Task: estimate the r2SCAN+SOC result for a Zr<sub>6</sub>CuTe<sub>2</sub>(10-10) slab (P-62m) (6.6 Å thick layer) (remark: doubtful: it includes the strain energy of another functional's geometry).
Answer: surface energy σ 1.34 J/m^2

Task: estimate the Stillinger-Weber (force field) result for the (10-10) surface of Cd5ZnSe6 (P31m) (12.8 Å film).
Answer: surface energy σ 0.79 J/m^2

Q: What does HSE06 hybrid DFT give for the (11-20) surface of CaAuAs (P-6m2) (15.2 Å film) (remark: doubtful: it includes the strain energy of another functional's geometry)?
A: The surface energy σ is 0.80 J/m^2.

Task: estimate the PET-OMat-S+D3(BJ) (machine-learned potential) result for a ZnSe(101) slab (P4<sub>2</sub>/mnm) (10.4 Å thick layer).
Answer: surface energy σ 0.53 J/m^2
As measured, ZnSe (F-43m) has a surface energy of 0.6 J/m² ((110) face, fracture energy, fracture experiments).